crystal & functional & d$_{min}$(adatom–Se) at the saddle point of the lowest-energy hopping path [Å] & adatom height at the transition state of the easiest hop, relative to the clean surface's outermost atom [Å] & Bader charge in the transition state (TS) of the easiest hop [e] & magnitude of the adatom's Hirshfeld spin moment at the transition state of the lowest-barrier hop [Bohr magnetons] \\
\hline
single V adatom supported on a MoSe$_2$ monolayer sheet & r2SCAN+rVV10 & 2.47 & 1.75 & 0.69 & 3.74 \\